Calculated properties

compound	system	functional	remark	energy relative to the polar form [meV per 5-atom cell]
α-In$_{2}$Se$_{3}$-type monolayer In$_{2}$SSe$_{2}$ (S-In-Se-In-Se, bottom to top)	E(AbCaB) − E(polar, fourfold metal below), AbCaB with sixfold metals and centred middle anion on its own relaxed lattice	DFT-LDA	not checked against measurements	-49.27
2D α-In$_{2}$Se$_{3}$-like AlInSe$_{2}$Te with the bottom-to-top atomic sequence Se-Al-Te-In-Se	the polar form is the one with its fourfold metal below, in a form with sixfold metals and the middle anion off-centre, on its own relaxed lattice	DFT-LDA	not checked against measurements; rough, as the gap is nearly or fully closed; the gap closes away from the polar form, so it's sensitive to the k-mesh; the polar form is unstable	-187.93
an α-In2Se3-type monolayer of AlGaS2Se (S-Al-Se-Ga-S from the bottom)	the polar form is the one with its fourfold metal below, in a form with sixfold metals and the middle anion centred (AbCaB), on the polar form's lattice	r2SCAN+rVV10	not checked against measurements	55.97
2D α-In$_{2}$Se$_{3}$-like AlInSSe$_{2}$ with the bottom-to-top atomic sequence Se-Al-S-In-Se	E(AbCaB) − E(polar, fourfold metal below), AbCaB with sixfold metals and centred middle anion in the polar cell	DFT (PBEsol)	not checked against measurements	366.48